Calculated properties

Formula & Symmetry & System & Method & Result \\
\hline
(10$\bar{1}$0)-oriented SrAgCu$_{2}$Sb$_{2}$ surface & P$\bar{3}$m1, No. 164 & slab thickness = 3.8 Å & r²SCAN & mean nearest-neighbour distance 2.654 angstrom; film thickness (nucleus to nucleus) 2.554 angstrom; shortest interatomic distance 2.496 angstrom \\
Ag$_{2}$GaAlSe$_{4}$ & I$\bar{4}$, No. 82 & Zn at the Al position, 1 out of 4 & PBEsol & substitution energy 1.33 eV \\
Fe5Co3 & I4/mmm & - & HSE06 & calculated E$_{g}$ 0.00 eV \\
Zr$_{2}$PdNi$_{3}$Al$_{2}$ & P3m1, No. 156 & neutral Zr vacancy (next to 6 Al, 7 Ni and 1 Pd), vs. pure elements, 32 atoms/cell & PBEsol & formation energy E$_{f}$ 4.43 eV \\